We ran HSE06 on SrSnN2 (space group R-3m) and found that its atomic volume is 14.2 A^3/atom.
When rhombohedral AgS₃ScZn (space group R3m) is calculated with r2SCAN, the atomic volume is 21.2 A^3/atom.
When orthorhombic bismuth tellurochloride (space group Pnma) is calculated with r2SCAN+rVV10, the atomic volume is 30.3 A^3/atom.
We ran r2SCAN on Y2Pt4CdIn (space group P4/mmm) and found that its atomic volume is 19.2 A^3/atom.